DFT results

With r2SCAN, we obtain for monoclinic AmTaF$_{7}$ (P2$_{1}$/m) an electron effective mass along a direction 2° from [101] of 6.8 m_0, an electron effective mass along a direction 20° from [10−1] of 9.5 m_0 and an electron effective mass along b of 20 m_0. With r2SCAN+rVV10, we obtain for triclinic CuZn$_{2}$F$_{8}$ (P-1) an electron effective mass m$_{e}$* (13° off the b-axis) of 21 m_0. Calculations on K2LiRhH6 (P-3m1) with r2SCAN yield an effective mass of conduction electrons within the a–b plane of 0.93 m_0 and an electron effective mass along [001] of 0.71 m_0. Calculations on rhombohedral LiBiSe$_{2}$ (R-3m) with r2SCAN yield an effective mass of conduction electrons within the a–b plane of 0.17 m_0 and an electron effective mass along [001] of 1.1 m_0. Calculations on tetragonal CaMgHgF$_{6}$ (P4$_{2}$nm) with r2SCAN yield an effective mass of conduction electrons within the a–b plane of 0.71 m_0 and an electron effective mass along [001] of 0.72 m_0. Calculations on rhombohedral MnIn$_{2}$SnCl$_{6}$ (R-3) with r2SCAN+U+rVV10 yield an effective mass of conduction electrons within the a–b plane of 0.92 m_0 and an electron effective mass along [001] of 0.55 m_0. With r2SCAN+U+rVV10, we obtain for monoclinic Al$_{2}$TiBr$_{8}$ (C2/c) an electron effective mass along b of 15 m_0. Calculations on triclinic C$_{17}$H$_{18}$N$_{2}$S$_{2}$ (P-1) with r2SCAN+rVV10 yield an electron effective mass m$_{e}$* at 2° from c of 1.9 m_0, an electron eff. mass (20° off the (100) normal) of 12 m_0 and an electron effective mass along a direction 21° from [110] of 24 m_0.